Simulation summary

[MACE-MPA-0 (machine-learned potential)] Hf₂CrZn [No. 123], lattice fixed to that of Ti₂CrZn: bulk modulus = 246 GPa
[DFT (PBEsol)] ordered Cd₀.₂₅Hg₀.₇₅S [No. 215]: longitudinal speed of sound in a polycrystal = 3.447 km/s, transverse speed of sound in a polycrystal = 1.525 km/s, elastic Debye temperature = 174.5 K
[r2SCAN meta-GGA] Sn₂Cd₃Se₃Te₂ [No. 160]: volume = 35 Å³/atom
[MACE-MPA-0 (machine-learned potential)] Mg₂HfAl [No. 123]: volume = 20 Å³/atom